crystal	system	method	remark	share of the conduction band edge on Re [%]	spin splitting of the conduction band edge (minority minus majority) [eV]
2H-MoTe2 (P63/mmc) with Re on 2% of the Mo sites (2.6×10²⁰ cm⁻³)	bulk layered crystal, periodic array of neutral dopants, at the undoped r2SCAN+rVV10 lattice, site symmetry mm2, no spin-orbit coupling	r2SCAN on r2SCAN+rVV10 geometries	not checked against measurements; another form is close in energy, and other methods may prefer it	1.9	-0.004